Simulation summary

With SevenNet-l3i5 (machine-learned potential), we obtain for Sc5Hf3C8 (R-3m) a formation energy of -0.6 eV/atom. Calculations on Ag3GeS4 (Pmn21) with r2SCAN yield a longest distance from Ge to its first shell of neighbours of 2.237 Å. With HSE12s, we obtain for Ag4CdHgSn2S4Se4 (P1) a calculated smallest direct gap of 0.992 eV. With LDA, we obtain for TiW2Al6 (C222) (external pressure of 9 GPa) a density of states within about 0.2 eV of the Fermi level of 0.786 states/eV per atom. With PBEsol, we obtain for BaCuO6I (P-31c) an energy relative to the P312 order of -0.289 meV/atom. With PBEsol, we obtain for Cu2GaTiS4 (I-4) a formation energy of -0.7 eV/atom. With PBEsol, we obtain for MnPd2PtNi4 (P4/mmm) a magnetic moment of 0.8 μB/atom. With PBEsol, we obtain for Y3InS6 (Cmc21) (-2.25% uniaxial deformation along [100]) an energy relative to the unstrained cell of 4.371 meV/atom and a uniaxial stress, positive in tension of -2.699 GPa. Calculations on IrIn2BiO8 (Cmmm) (+1.6% biaxial strain in (001), no Poisson relaxation) with r2SCAN yield a largest spin moment on one atom of 1.136 μB, an energy relative to the unstrained cell of 6.289 meV/atom and a mean in-plane stress, positive in tension of 5.193 GPa. With PBEsol, we obtain for monoclinic lanthanum dititanate a lowest optical phonon at the zone centre (negative if imaginary) of 43.05 cm⁻¹, a mean electronic relative permittivity of 5.726 and a long-wavelength refractive index (mean over directions) of 2.393. With r2SCAN+D3(BJ), we obtain for Hf6ZrTiAs2 (P4/mmm) a volume of 24 Å³/atom. Calculations on Ni7Mg (Fm-3m) (under biaxial strain of +0.5% in the (001) plane) with PET-OMat-S (machine-learned potential) yield an energy relative to the unstrained cell of 0.337 meV/atom and a mean in-plane stress, positive in tension of 0.940 GPa. Calculations on BaMnAs (P4/nmm) (external pressure of 4.5 GPa) with PBEsol (remark: doubtful) yield a volume of 21 Å³/atom. With LDA, we obtain for NbCu2CoAl2 (Pmma) (+1% uniaxial deformation along [010]) a calculated band gap of 0.0 eV. With vdW-DF2, we obtain for C10H6S2 (P-1) (at 3 GPa) a calculated band gap of 2.1 eV. Calculations on Hf2FeIr2CoGa2 (P-4m2) with PBEsol yield a transverse speed of sound in a polycrystal of 2.292 km/s and an elastic Debye temperature of 314.9 K.